Calculated properties

We ran DFT (PBE) on hexagonal B1 Ba3 O7 P1 [P63mc] and found that its mean electron effective mass is 0.60 electron masses. When rhombohedral Cd1 Co1 O2 [R-3m] (+3.6% (0001) biaxial strain) is calculated with DFT (PBE), the mean Fermi velocity is 0.525 10⁵ m/s, the spin polarisation near the Fermi level is -98.90 % and the largest spin moment on one atom is 2.582 μB. When Cu2O [Pn-3m] is calculated with DFT (PBE), the mean electron effective mass is 0.92 electron masses. In the lab, Cu2O (Pn-3m) shows an electron mass of 0.99 m_e (cuprite, polaron mass, before polaron correction). When BaSrHf2O6 [Fm-3m] is calculated with DFT (PBEsol), the Poisson's ratio (Hill average) is 0.244, the longitudinal speed of sound in a polycrystal is 6.310 km/s, the transverse speed of sound in a polycrystal is 3.674 km/s and the elastic Debye temperature is 503.4 K. When rhombohedral ordered CdS0.5Te0.5 [R3m] is calculated with DFT-LDA, the volume is 28 Å³ per atom. When trigonal ordered Mg0.25Zn0.75O [P3m1] (-1.2% (0001) biaxial strain) is calculated with rigid-ion Morse (force field), the volume is 12 Å³ per atom. When trigonal S2 Se2 Ti1 W1 [P3m1] is calculated with GFN1-xTB (tight binding) (remark: doubtful: it relaxed to a cell whose proportions differ from the given one's by over 8%), the volume is 18 Å³ per atom. When orthorhombic S2 Sb1 Zr1 [Pmm2] is calculated with WC, the density of states within about 0.2 eV of the Fermi level is 0.572 states/eV per atom and the mean Fermi velocity is 3.830 10⁵ m/s.